Computed values

Mn$_2$N in P$\bar{3}$1m, trigonal was studied in LDA, where its magnetic moment per atom equals 1.3 Bohr magnetons per atom.
CoFe$_2$ in P$\bar{3}$m1, trigonal was studied in r2SCAN, where its DOS within ~0.2 eV of E$_F$ equals 0.366 states/eV per atom, its mean magnitude of the group velocity on the Fermi surface equals 6.404 10⁵ m/s, its near-E$_F$ spin polarization equals -30.94 %, its largest on-site spin moment equals 2.850 μ_B and its orbital magnetic moment μ$_L$ of the most magnetic species equals 0.054 μ_B.
Ga$_2$IrSr$_2$ in C2/m, monoclinic was studied in MACE-MPA-0 (machine-learned potential), where its G$_{Hill}$ equals 17.74 GPa, its modulus of elasticity (Hill average) equals 46.07 GPa, its Poisson's ratio from the Hill-averaged bulk and shear moduli equals 0.298, its v$_L$ (polycrystal) equals 3.111 km s⁻¹, its transverse sound velocity v$_t$ of the polycrystalline aggregate equals 1.668 km s⁻¹ and its θ$_D$ from the mean sound velocity equals 186.2 K.
CaGeO$_8$S$_2$ in R$\bar{3}$m, rhombohedral was studied in r2SCAN, where its ΔE$_f$ equals -1.8 eV per atom.
Within r2SCAN, AuCdKTe$_2$ in P2/c, monoclinic is found to have a mass density of 5.732 g/cm3, an average nearest-neighbor distance of 2.830 Å, a cell length a of 7.529 Å, a cell length b of 6.170 Å, a lattice parameter c of 7.795 Å and an angle between the a and c axes of the conventional cell of 105.0 deg.
Ge$_2$Mg in R$\bar{3}$m, rhombohedral was studied in PET-MAD-S 1.6 (machine-learned potential), where its G$_{Hill}$ equals 31.60 GPa, its modulus of elasticity (Hill average) equals 80.55 GPa, its elastic constant C$_{11}$ equals 108.7 GPa, its elastic constant C$_{12}$ equals 26.68 GPa, its elastic constant C$_{13}$ equals 42.43 GPa and its elastic constant C$_{33}$ equals 95.39 GPa.
Within LDA, PbSeSnTe in P4mm, tetragonal is found to have a calculated energy band gap of 0.3 eV.
Within HSE06+D3(BJ), Te$_2$Ti in P6$_3$/mmc, hexagonal (remark: doubtful: it includes the strain energy of another functional's geometry) is found to have an energy relative to the 1T phase of 108.5 meV atom⁻¹.
Fe$_4$GaGeNi$_2$ in P$\bar{4}$m2, tetragonal was studied in MACE-MPA-0 (machine-learned potential), where its ΔE$_f$ equals -0.1 eV per atom.
CuBiTe in C2/c was studied in LDA, where its ΔE$_f$ equals 0.1 eV per atom.
Within rVV10, He in P6$_3$/mmc, hexagonal (P = 1.5 GPa) is found to have an average volume per atom of 10 Å³ per atom.
AlCCr$_2$ in R3m, rhombohedral was studied in r2SCAN, where its DOS within ~0.2 eV of E$_F$ equals 0.756 states/eV per atom, its mean magnitude of the group velocity on the Fermi surface equals 2.753 10⁵ m/s, its G$_{Hill}$ equals 146.3 GPa, its modulus of elasticity (Hill average) equals 354.1 GPa, its elastic constant C$_{11}$ equals 402.8 GPa and its elastic constant C$_{12}$ equals 93.02 GPa. In experiments on AlCCr2 (211 MAX phase, P63/mmc), the shear modulus is 116 GPa. In experiments on AlCCr2 (P63/mmc), the Young's modulus is 288 GPa (sample of density 5.1 g/cm3).
Hf$_3$Ni$_4$Zn$_2$ in C2/m, monoclinic was studied in r2SCAN+rVV10, where its ΔE$_f$ equals -0.4 eV per atom.
Within HSE06, Ag$_3$Au$_8$ in C2/m, monoclinic is found to have a ΔE$_f$ of 0.0 eV per atom.
Within LDA, Fe5In in P-3m1 is found to have a ΔE$_f$ of 0.1 eV per atom.
Ge$_2$Pd$_5$Sr in Immm, orthorhombic was studied in r2SCAN, where its DOS within ~0.2 eV of E$_F$ equals 0.403 states/eV per atom.